compound  case  method  remark  result
polar o-HfO2 with 6.25% of the cations replaced by Ca and 3.12% of the O sites left vacant as compensation  single-domain (001) epitaxial film at -2% in-plane biaxial strain, single Hf30Ca2O62 SQS, 1 ∥ long axis, 3 ∥ polarization defined relative to the fluorite phase  DFT-r2SCAN  not checked against measurements  elastic constant C11 416 GPa; elastic constant C22 386 GPa; elastic constant C33 415 GPa; elastic constant C23 147 GPa; elastic constant C13 137 GPa; elastic constant C12 187 GPa
polar o-Hf0.5Zr0.5O2 with 12.5% of the cations replaced by La and 3.12% of the O sites left vacant as compensation  single-domain (001) epitaxial film at 0% in-plane biaxial strain, single Hf14Zr14La4O62 SQS, 1 ∥ long axis, 3 ∥ polarization defined relative to the fluorite phase  DFT (LDA)  not checked against measurements; the polar phase is strongly distorted  elastic constant C11 316 GPa; elastic constant C22 363 GPa; elastic constant C33 385 GPa; elastic constant C23 141 GPa; elastic constant C13 130 GPa; elastic constant C12 142 GPa
W-substituted orthorhombic Pca2_1 Hf0.5Zr0.5O2 (W on 12.5% of cation sites) compensated by vacancies on 6.25% of cation sites  zero stress, single Zr14Hf12W4O64 SQS, single domain, axis 1 ∥ long axis, axis 3 ∥ P (fluorite reference)  r²SCAN+rVV10  not checked against measurements; the polar phase is strongly distorted  elastic constant C11 225 GPa; elastic constant C22 305 GPa; elastic constant C33 299 GPa; elastic constant C23 118 GPa; elastic constant C13 67 GPa; elastic constant C12 113 GPa
wurtzite GaN with 8.33% Ca and 8.33% Si on the cation sublattice  (0001) growth plane, +2% biaxial strain, one quasi-random Ga40Ca4Si4N48 simulation cell, free of domain walls  r²SCAN+rVV10  not checked against measurements  elastic constant C11 288 GPa; elastic constant C12 102 GPa; elastic constant C13 98 GPa; elastic constant C33 307 GPa; elastic constant C44 88 GPa
Hf0.5Zr0.5O2 (Pca2₁) doped with Ce at 6.25% of the cation sublattice  single-domain (111) epitaxial film at -3% in-plane biaxial strain, single Hf15Zr15Ce2O64 SQS, 1 ∥ long axis, 3 ∥ polarization defined relative to the fluorite phase  r²SCAN+rVV10  not checked against measurements  elastic constant C11 438 GPa; elastic constant C22 416 GPa; elastic constant C33 386 GPa; elastic constant C23 144 GPa; elastic constant C13 148 GPa; elastic constant C12 190 GPa
polar orthorhombic (space group No. 29) HfO2 with Si on 3.12% of cation sites and uncompensated V_O on 3.12% of the O sublattice  zero stress, single Hf31SiO62 SQS, single domain, axis 1 ∥ long axis, axis 3 ∥ P (fluorite reference)  r²SCAN+rVV10  not checked against measurements  elastic constant C11 384 GPa; elastic constant C22 399 GPa; elastic constant C33 379 GPa; elastic constant C23 133 GPa; elastic constant C13 114 GPa; elastic constant C12 150 GPa
wurtzite GaN with 6.25% Zn and 2.08% Mo on the cation sublattice  zero external stress, random alloy modelled by one Ga44Zn3MoN48 SQS, no domain walls  DFT-PBEsol  not checked against measurements  elastic constant C11 329 GPa; elastic constant C12 127 GPa; elastic constant C13 93 GPa; elastic constant C33 353 GPa; elastic constant C44 85 GPa
o-ZrO2 (Pca2₁, polar) with 3.12% of O sites vacant and uncompensated  (111) film, ε_biaxial = +2%, Zr32O62 per cell, monodomain, long axis ∥ x_1, P (vs. fluorite) along +x_3  DFT (LDA)  not checked against measurements  elastic constant C11 345 GPa; elastic constant C22 361 GPa; elastic constant C33 333 GPa; elastic constant C23 115 GPa; elastic constant C13 105 GPa; elastic constant C12 136 GPa
w-Zn0.67Mg0.33O with 12.5% Y and 6.25% compensating vacancies on the cation sublattice  zero external stress, random alloy modelled by one Zn23Mg16Y6O48 SQS, no domain walls  DFT (LDA)  not checked against measurements  elastic constant C11 149 GPa; elastic constant C12 96 GPa; elastic constant C13 84 GPa; elastic constant C33 149 GPa; elastic constant C44 35 GPa
wurtzite ZnO with 4.17% Li and 4.17% B on the cation sublattice  zero external stress, random alloy modelled by one Zn44Li2B2O48 SQS, no domain walls  DFT-PBEsol  not checked against measurements  elastic constant C11 198 GPa; elastic constant C12 117 GPa; elastic constant C13 103 GPa; elastic constant C33 214 GPa; elastic constant C44 38 GPa
wurtzite ZnO with 25% Li and 25% Ga on the cation sublattice  zero external stress, random alloy modelled by one Zn24Li12Ga12O48 SQS, no domain walls  DFT (LDA)  not checked against measurements  elastic constant C11 174 GPa; elastic constant C12 92 GPa; elastic constant C13 83 GPa; elastic constant C33 183 GPa; elastic constant C44 39 GPa
polar orthorhombic (Pca21) ZrO2 with Y on 3.12% of the cation sites and V on 3.12% of the cation sites  stress-free, one quasi-random Zr30YVO64 cell, single domain, axis 1 the long one and 3 along the polarization as counted from fluorite  DFT-HSE06  not checked against measurements  elastic constant C11 291 GPa; elastic constant C22 383 GPa; elastic constant C33 380 GPa; elastic constant C23 126 GPa; elastic constant C13 84 GPa; elastic constant C12 113 GPa